DFT results

| crystal | symmetry | case | functional | result |
|---|---|---|---|---|
| TiPdNiSn | F-43m | neutral vacancy on the Pd sublattice, supercell of 32 atoms | DFT-r2SCAN | DOS within ~0.4 eV of EF 0.610 states/eV per atom |
| Mg2Pd3Sb(10-10) surface | P-3m1 | d_slab = 11.7 Å | DFT-r2SCAN | DOS within ~0.2 eV of EF 0.403 states/eV per atom |